DFT results

F_O in low-density a-InGaZnO$_4$ (5.53 g/cm³), at an O site originally bonded to Zn at 1.96 Å, In at 2.05 Å, In at 2.07 Å
functional: DD-PBE0
remark: a learned potential made the glass; not checked against measurements; one site in one model
Fermi level, counted upwards from the conduction band minimum, at which the ion takes two electrons and parts into a neutral O vacancy and a distant ion (charge +1): -0.16 eV